Computed values

## YCuGa (space group C2/m)
r²SCAN results
permittivity at 633 nm (ε1): -5.2
permittivity at 633 nm (ε2): 14

## La3Mg2Pd3In (space group Amm2, No. 38)
r²SCAN results
permittivity at 633 nm (ε1): -7.0
permittivity at 633 nm (ε2): 16

## La2Ag4Zn3 (space group Fmmm, No. 69)
r²SCAN results
permittivity at 633 nm (ε1): -8.0
permittivity at 633 nm (ε2): 19

## SrPdPtGa2 (space group P4/nmm, No. 129)
r²SCAN results
permittivity at 633 nm (ε1): -11
permittivity at 633 nm (ε2): 14